* AgAu6Zn2 in P-62m: r²SCAN mean Bader atomic volume of silver 15.1 Å^3, mean Bader atomic volume of gold 18.6 Å^3, mean Bader atomic volume of zinc 11.9 Å^3
* triclinic C$_8$H$_{19}$ClGaN in No. 2: r2SCAN+rVV10 shifted to the HSE06 gap static index of refraction (electronic only) 1.63, optical permittivity ε$_{opt}$ 2.65, RI at 589 nm 1.65, Δn (long-wavelength limit) 0.039, birefringence at a wavelength of 589 nm 0.044, constringence 52
* orthorhombic Sr$_4$RhAg$_3$ in No. 25: r²SCAN visible light transmittance of a 10 nm film 37 %, width of the hyperbolic region 0.00 eV, average interband ε₂ between 800 and 2500 nm 24
* triclinic FeIn$_2$Te$_3$Se in No. 1: r2SCAN+rVV10 average partial charge on iron by Bader partitioning 0.79 e, average partial charge on indium by Bader partitioning 0.87 e, average partial charge on tellurium by Bader partitioning -0.57 e, average partial charge on selenium by Bader partitioning -0.81 e